Calculated properties

Compound	Case	Theory	Wavenumber of the lowest-lying optical phonon at the Brillouin zone centre (negative if imaginary) [cm⁻¹]
cubic diamond (C)	+0.8% [001] uniaxial strain	MEAM (force field)	720.9